First-principles data

When ZrSnGeSi3N8 (space group R3m) (+2.4% uniaxial strain along [0001], other dimensions held) is calculated with r²SCAN, the hole mass (harmonic mean over directions) is 0.370 m_e, the energy relative to the unstrained cell is 6.127 meV/atom and the uniaxial stress, positive in tension is 7.703 GPa.

When spinel magnesium scandium sulfide is calculated with PBE, the hole mass (harmonic mean over directions) is 0.562 m_e.

When LaLuAl2O6 (space group I-42m) is calculated with PBE, the hole mass (harmonic mean over directions) is 1.108 m_e.

When Y$_2$GaVO$_7$ (space group Cm) (uniaxial strain ε = -2.25% along [010]) is calculated with LDA (remark: doubtful), the hole mass (harmonic mean over directions) is 4.091 m_e.